Computed values

[hybrid DFT (HSE06)] orthorhombic Ag₃SbS₄ (space group Pmn2₁): net magnetic moment = 0.00 μB per atom
[r2SCAN+rVV10] NaGa(BO3)F (space group P-6): net magnetic moment = 0.00 μB per atom
[DFT (r2SCAN)] tetragonal GaGe₂P (space group I4̄2d): net magnetic moment = 0.00 μB per atom
[r2SCAN+rVV10] cubic ordered LaSe₀.₇₅S₀.₂₅ (space group Pm3̄m): net magnetic moment = 0.00 μB per atom
[DFT (PBEsol)] trigonal BeZrSe (space group P3̄m1): net magnetic moment = 0.00 μB per atom
[DFT (r2SCAN)] Mg2Hf(CN2)N2 (space group P-3m1): net magnetic moment = 0.00 μB per atom
[hybrid DFT (HSE06)] rhombohedral SrCaSn₂O₆ (space group R3̄): net magnetic moment = 0.00 μB per atom
[DFT (r2SCAN)] NaMo6S8 (space group R-3): net magnetic moment = 0.00 μB per atom
[DFT (r2SCAN)] tetragonal YOBr (space group P4/nmm): net magnetic moment = 0.00 μB per atom
[DFT (r2SCAN)] NbRu3C (space group Pm-3m): net magnetic moment = 0.00 μB per atom
[DFT (r2SCAN)] monoclinic LiVO₃ (space group P2₁/c): net magnetic moment = 0.00 μB per atom
[DFT (r2SCAN)] triclinic KBa₂CaHf₃TaO₁₂ (space group P1): net magnetic moment = 0.00 μB per atom
[r2SCAN+rVV10] tetragonal Na₂MgBi₂ (space group P4/nmm): net magnetic moment = 0.00 μB per atom
[r2SCAN+rVV10] rhombohedral Li₅Ir₄F (space group R3̄m): net magnetic moment = 0.00 μB per atom
[DFT (PBEsol)] rhombohedral Co₃BeSi₄ (space group R3̄m): net magnetic moment = 0.00 μB per atom
[DFT (r2SCAN)] triclinic Ni₃MnO₇ (space group P1̄) (remark: the magnetic order is undecided): net magnetic moment = 0.09 μB per atom